Calculated properties

formula, case, functional, remark, normal component of the F kinetic energy after 5.99 fs [eV], normal component of the F kinetic energy after 12.68 fs [eV], normal component of the F kinetic energy after 19.1 fs [eV], normal component of the F kinetic energy after 27.88 fs [eV], normal component of the F kinetic energy after 36.88 fs [eV], normal component of the F kinetic energy after 47.38 fs [eV]
"monoclinic HfO₂(1̄11), OH-terminated with 2.3 terminal and 2.3 bridging groups per nm², where F substitutes for OH at 3.1 per nm²", "recoil ejection of F from the surface, individual trajectory of fluorine recoiling perpendicularly outward from 1.11 Å below the slab's highest atom, initial kinetic energy 8.337 eV, 2 F–Hf bonds to the surface, 0 K, 1.31 nm² cell", r2SCAN molecular dynamics, the fragment may still share charge with the slab where its flight was stopped, 7.22, 5.37, 4.12, 3.07, 2.44, 2.02